Calculations on Cu3PuSe3 [R-3] with r²SCAN shifted to the HSE06 gap yield a calculated absorption onset relative to the band gap of 0.24 eV, a lowest photon energy with direct absorption coefficient α_dir ≥ 10 μm⁻¹ of 2.23 eV, a coefficient of direct absorption for 589 nm light of 5.2 per μm and an ideal PCE at 0.5 μm absorber thickness (direct transitions only) of 24.1 %.
With DFT (r2SCAN), we obtain for Lu3TlN [Pm-3m] a NN Lu–N separation of 2.33 Å and a NN Lu–Tl separation of 3.29 Å.
With DFT (r2SCAN), we obtain for Ti₄N₅ [I4/m, tetragonal] a second-order elastic constant C11 of 434 GPa, a second-order elastic constant C12 of 62.5 GPa, a second-order elastic constant C13 of 166 GPa, a second-order elastic constant C33 of 517 GPa, a second-order elastic constant C44 of 170 GPa and a second-order elastic constant C66 of 178 GPa.
With r²SCAN+U, we obtain for CoSn(BO₃)₂ [R3̄, rhombohedral] a modulus of rigidity of 82.3 GPa, a tensile modulus of 213 GPa, a Poisson's ratio of 0.29, a volumetric mass density of 5.08 g/cm3, a K of 162 GPa and a universal anisotropic index of 0.75.